First-principles data

SiH2CH2CHCH2 on Ni-terminated δ-Ni2Si(100), axes b < a < c; rev-vdW-DF2; longest Si-H bond length within the adsorbate 1.66 Å
SiH2N(CH3)2/IrSi(011), Si-terminated, axes b < a < c; rev-vdW-DF2 (remark: some starts fell apart, so it may be short-lived); longest Si-H bond length within the adsorbate 1.70 Å